First-principles data

Formula	Space group	Functional	Remark	Energy of mixing from Mo3CAs and Mo3CP in the Cmcm structure [meV/atom]
AsC2Mo6P	Amm2, #38	DFT (PBEsol)	doubtful: the cell and its end members may not have kept one structure	8.342